{"compound": "Co5Al", "space_group": "P4/mmm", "method": "BEEF-vdW", "remark": "doubtful: it includes the strain energy of another functional's geometry", "formation energy [eV per atom]": -0.08}
{"compound": "NaSbF6", "space_group": "Fm-3m", "method": "SevenNet-0 (machine-learned potential)", "formation energy [eV per atom]": -2.50, "expt.": "formation enthalpy = -2060 kJ/mol (298 K)"}
{"compound": "BaAgCuBi2", "space_group": "P4/nmm", "method": "LDA", "formation energy [eV per atom]": -0.39}
{"compound": "VNbO4", "space_group": "P-421m", "method": "r2SCAN", "formation energy [eV per atom]": -2.87}
{"compound": "Sr2Cu2ZnO2S2", "space_group": "I4/mmm", "method": "r2SCAN", "formation energy [eV per atom]": -1.67}
{"compound": "chalcopyrite AgGaS2", "method": "PET-OMAD-S (machine-learned potential)", "formation energy [eV per atom]": -0.52, "expt.": "formation enthalpy = -302.8 kJ/mol (298 K, EMF)"}
{"compound": "Zn3CdIr4Rh4Al4", "space_group": "P-43m", "method": "SevenNet-0 (machine-learned potential)", "formation energy [eV per atom]": -0.62}
{"compound": "Ge4Sb2Se7", "space_group": "R-3m", "method": "rev-vdW-DF2", "formation energy [eV per atom]": -0.26}
{"compound": "La2Pt4Al3Si", "space_group": "P-4m2", "method": "r2SCAN", "formation energy [eV per atom]": -1.20}
{"compound": "BeSnGe2P4", "space_group": "I-4", "method": "TM", "remark": "doubtful: it relaxed to a cell whose proportions differ from the given one's by over 8%", "formation energy [eV per atom]": 0.05}
{"compound": "Ca2MgTl4Al2", "space_group": "P-1", "system": "P-1 order with 67% unlike pairs", "method": "PET-OMAD-S (machine-learned potential)", "formation energy [eV per atom]": -0.17}
{"compound": "Hf2GeSiO8", "space_group": "I-4", "method": "SCAN", "remark": "doubtful: it includes the strain energy of another functional's geometry", "formation energy [eV per atom]": -3.18}
{"compound": "Hf3C2", "space_group": "P4/mbm", "method": "PET-OMat-S (machine-learned potential)", "formation energy [eV per atom]": -0.35}
{"compound": "LaBiCu2O4", "space_group": "P-3m1", "method": "PBEsol", "formation energy [eV per atom]": -1.61}
{"compound": "FeIrNiAl", "space_group": "Pmmm", "method": "MS-B86bl", "formation energy [eV per atom]": -0.45}
{"compound": "Al5P3As2", "space_group": "C2", "method": "r2SCAN+D3(BJ)", "remark": "doubtful: it includes the strain energy of another functional's geometry", "formation energy [eV per atom]": -0.68}
{"compound": "Na2MgZnF6", "space_group": "R3", "method": "PBEsol", "formation energy [eV per atom]": -2.81}
{"compound": "Ti4GaC2O", "space_group": "P-6m2", "method": "HSE06", "formation energy [eV per atom]": -1.40}
{"compound": "C25H23NO", "space_group": "C2", "method": "r2SCAN+D3(BJ)", "remark": "doubtful: it includes the strain energy of another functional's geometry", "formation energy [eV per atom]": -0.09}
{"compound": "Lu5Se4P", "space_group": "I4/mmm", "method": "SOGGA11", "formation energy [eV per atom]": -1.81}
{"compound": "Pb3ZnSe2Te2", "space_group": "R-3m", "method": "LAK", "remark": "doubtful: it includes the strain energy of another functional's geometry", "formation energy [eV per atom]": -0.42}
{"compound": "Ga3AlN2Sb2", "space_group": "Pm", "method": "PBEsol", "formation energy [eV per atom]": -0.17}
{"compound": "GaSe", "space_group": "F-43m", "method": "LDA", "formation energy [eV per atom]": -0.17, "expt.": "GaSe (phase not stated): formation enthalpy = -146.4 kJ/mol, or -0.7587 eV/atom (298 K)"}
{"compound": "MgAu2CoC", "space_group": "P4/mmm", "method": "rev-vdW-DF2", "formation energy [eV per atom]": 0.28}